First-principles data

Zr3Al [Pm-3m]; WC; average DOS within approximately ±0.2 eV of the Fermi level 0.754 states/eV per atom
Al2SeS [P3m1], 2D form, 4 layers; HSE06@PBE; calculated electronic band gap 2.20 eV
CdPb3Sn2S6 [Pm]; DFT-LDA (remark: doubtful: it includes the strain energy of another functional's geometry); formation energy from the elements -0.53 eV atom⁻¹
beta-InSe, Ge_In defect, 1 in 16; SevenNet-0+D3(BJ) (machine-learned potential); substitution energy 0.50 eV